{"formula": "AuAg2Sb", "sg": "P3m1", "xc": "DFT-PBEsol", "calculated band-gap energy [eV]": 0.00}